Computed values

Calculations on Tm2GeI2 in R-3m with r²SCAN+rVV10 yield a shear modulus of 19 GPa and a Young's modulus of 46 GPa.